When Cl$_{3}$CsIn$_{2}$ (Pmc2$_{1}$) is calculated with r2SCAN with spin–orbit coupling, the valence spin splitting is 7 meV, the conduction spin splitting is 0.00 meV and the conduction spin splitting coefficient α is 0.05 eV Å.

We ran r2SCAN on BaCa$_{2}$Mg$_{2}$Sn$_{2}$ (R-3m) and found that its electrons per atom (filled shells, Ba 5p) is 6.0, its band centre from the Fermi level (filled shells, Ba 5p) is -14.51 eV, its electrons per atom (filled shells, Sn 5s) is 1.7, its band centre from the Fermi level (filled shells, Sn 5s) is -7.66 eV, its electrons per atom (filled shells, Sn 5p) is 4.4 and its band centre from the Fermi level (filled shells, Sn 5p) is -2.20 eV.

We ran r2SCAN on H$_{8}$LaPu$_{2}$ (Immm) and found that its sizes of spin moments (with spin-orbit coupling, Pu) is 4.28 μB.

When Cu$_{3}$Sr$_{2}$Zn (Fmmm) is calculated with r2SCAN, the elastic constant (C11) is 56.4 GPa, the elastic constant (C12) is 32.0 GPa, the elastic constant (C13) is 32.9 GPa, the elastic constant (C22) is 84.5 GPa, the elastic constant (C23) is 43.2 GPa and the elastic constant (C33) is 84.4 GPa.

When MnRuTa$_{6}$ (I4/mmm) is calculated with r2SCAN, the shear modulus is 96.3 GPa, the Young's modulus is 254 GPa, the Poisson ratio is 0.32, the density is 15.6 g/cm³, the hydrostatic bulk modulus is 230 GPa and the universal anisotropy index is 0.05.

When Zr2SnSiTe2 (P-4m2) is calculated with r2SCAN (remark: metallic, and in good metals electrons carry most of the heat), the bulk over shear modulus is 1.57, the longitudinal sound speed is 4.86 km/s, the transverse sound speed is 2.85 km/s, the mean sound speed is 3.16 km/s, the Debye temperature is 332 K and the minimum lattice thermal conductivity is 0.73 W/(m K).

When MgNi3Zn4 (P4/mmm) is calculated with r2SCAN, the quadrupole coupling size (Zn) is 3.64 MHz and the highest NQR line (Zn) is 0.993 MHz.

We ran r2SCAN on CuPtY (P-6m2) and found that its mean Bader charge (Y) is 1.82 e, its mean Bader charge (Pt) is -1.51 e and its mean Bader charge (Cu) is -0.32 e.